Computed values

According to LDA + Landauer transport, Mn substituting for Sc at the Σ11 (113)[1-10] symmetric tilt grain boundary of L1₂ Al3Sc (areal solute density 1.81 atoms/nm²) (remark: the same calculation in r2SCAN missed its lab check on pure metals' clean boundaries; what a magnetic solute adds depends strongly on the functional; may not be converged) has a RA_↑ of 3.53 fΩ m² and a specific resistance, ↓ spin channel only of 3.27 fΩ m².